DFT results

PdNi2S4 (I41/amd), neutral Ni-on-Pd antisite, 28-atom cell, from the pure elements by DFT-LDA (remark: doubtful: it includes the strain energy of another functional's geometry) -> defect formation enthalpy ΔHf -0.02 eV
CaRhN (P4/mmm), C substituting for N, 1 in 8 by r2SCAN meta-GGA -> substitutional energy 1.65 eV
WPd₂ (No. 71), neutral palladium vacancy, 27-atom simulation cell by r2SCAN meta-GGA -> mean outward displacement of first-shell atoms from the defect site -0.034 Å, maximum atomic displacement in the host lattice 0.090 Å
VW₂Si₆(010) surface (No. 71), 11.7-Å-thick slab by PET-OMat-S (machine-learned potential) -> surface energy 2.25 J/m²